Calculated properties

| Crystal | Space group | Method | Result |
|---|---|---|---|
| SrAu6Si2 | P4/mmm, No. 123 | r2SCAN | Fermi-level DOS projected onto Sr 4d orbitals (per eV per Sr atom) 0.25; Fermi-level DOS projected onto Au 5d orbitals (per eV per Au atom) 0.078; Fermi-level DOS projected onto Si 3p orbitals (per eV per Si atom) 0.29 |
| Fe3Al | I4/mmm, No. 139 | r2SCAN | plasma frequency ωp 5.60 eV; rms electron group velocity at EF 5.38 ×10⁵ m/s; resistivity–mean free path product (ρλ) 10.5 ×10⁻¹⁶ Ω m²; minimum plasma frequency 5.58 eV; maximum plasma energy ħω_p 5.64 eV; ρλ product along the best axis 9.53 ×10⁻¹⁶ Ω m² |
| Ba2Co2PaO6 | R-3m, No. 166 | r2SCAN+U | spacing between the uppermost valence band and the next one of like spin 0.02 eV |
| La7Br12Cl | R-3, No. 148 | r2SCAN+rVV10 | electric field gradient Vzz at Cl -1.79 ×10²¹ V/m²; asymmetry parameter of the electric field gradient at Cl 0.00; size of the Cl NMR quadrupolar coupling CQ 3.54 MHz; highest ν_NQR(Cl) 1.77 MHz |
| MoP2 | C2/m, No. 12 | r2SCAN | Bader partial charge averaged over Mo sites 0.92 e; Bader partial charge averaged over P sites -0.46 e |
| Zr2NiPd3Al2 | P3m1 | r2SCAN | shear modulus of elasticity 52.6 GPa; elastic modulus (E) 142 GPa; Poisson coefficient 0.35; ρ_calc 7.75 g/cm³; bulk modulus (K) 158 GPa; universal anisotropy index A^U 0.15 |
| Ca4Mn2O7 | Cmce, No. 64 | r2SCAN+U | highest spin moment in any atom-centred sphere 3.06 μB; altermagnetic stabilisation energy, min E_other − min EAM -42 meV per magnetic atom |
| Rb2MgPo2 | Ibam, No. 72 | r2SCAN+rVV10 | electron effective mass m* 0.20 m_e |
| RbMg2Cl5 | Cmcm, No. 63 | HSE06 | computed E_gap 6.10 eV |
| Sr2ZnSn2 | C2/m | r2SCAN | Bader partial charge averaged over Sr sites 1.34 e; Bader partial charge averaged over Zn sites -0.27 e; Bader partial charge averaged over Sn sites -1.20 e |
| BaIr2GaP | I4mm, No. 107 | r2SCAN | size of the Ga NMR quadrupolar coupling CQ 9.41 MHz; highest ν_NQR(Ga) 4.71 MHz; electric field gradient Vzz at P -0.68 ×10²¹ V/m²; asymmetry parameter of the electric field gradient at P 0.00 |
| (O2)PbF5 | P-1, No. 2 | r2SCAN+rVV10 shifted to the HSE06 gap | n (λ = 589 nm, E at 44° to a) 1.51; refractive index n at 21° from [010] (λ = 589 nm) 1.78; refractive index (589 nm, 28° from c) 2.12 |
| HgNpSnBr6 | P312 | r2SCAN+rVV10 | me* (∥ ab) 21 m_e; electron effective mass along [001] 17 m_e |
| ErCr2Si2 | I4/mmm, No. 139 | r2SCAN | plasma frequency ωp 3.10 eV; rms electron group velocity at EF 3.69 ×10⁵ m/s; resistivity–mean free path product (ρλ) 20.8 ×10⁻¹⁶ Ω m²; minimum plasma frequency 2.65 eV; maximum plasma energy ħω_p 3.30 eV; ρλ product along the best axis 18.9 ×10⁻¹⁶ Ω m² |
| CuPdF4 | P21/c, No. 14 | r2SCAN+U | E_f -1.58 eV/atom |
| SrCaCdBiAs | Cmc21 | r2SCAN shifted to the HSE06 gap + spin-orbit coupling | RI (long-wavelength limit) 3.39; ion-clamped dielectric constant 11.5; index of refraction at 589 nm 4.04; Δn (long-wavelength limit) 0.155; 589 nm birefringence 0.229; optical absorption edge at 1 μm⁻¹ (direct transitions only) 0.83 eV |
| NbW2Mo3 | Imma | r2SCAN | density of states at the Fermi energy 0.43 per eV per atom |
| Fr2KRhF6 | Fm-3m, No. 225 | r2SCAN + spin-orbit coupling | r²SCAN energy gap with spin-orbit interaction 2.62 eV |
| Au3ZnGa | P21/m, No. 11 | r2SCAN | product of resistivity and electron mean free path along the least favourable axis 17.0 ×10⁻¹⁶ Ω m² |
| Na6TlSb4 | C2/c, No. 15 | r2SCAN+rVV10 | ε2 at 3 eV excluding the intraband (Drude) term 9.8; ε2 at 5 eV excluding the intraband (Drude) term 6.3 |
| La5Ir6In11 | Cmmm, No. 65 | r2SCAN | Fermi-level DOS projected onto La 5d orbitals (per eV per La atom) 0.43; Fermi-level DOS projected onto La 4f orbitals (per eV per La atom) 0.068; Fermi-level DOS projected onto Ir 5d orbitals (per eV per Ir atom) 0.48; Fermi-level DOS projected onto In 5s orbitals (per eV per In atom) 0.037; Fermi-level DOS projected onto In 5p orbitals (per eV per In atom) 0.27 |
| CrMnCuAu | I-4m2, No. 119 | r2SCAN | real part of the dielectric function at 633 nm 2.6; imaginary part of the dielectric function at 633 nm 20 |
| La6BiP2S3 | C2/m, No. 12 | r2SCAN+rVV10 | DOS at the Fermi level (SOC included) 0.37 per eV per atom |
| SrFeCoSi2 | I-4m2, No. 119 | r2SCAN | μ0M 0.086 T; spin polarization of the density of states at the Fermi level -27 % |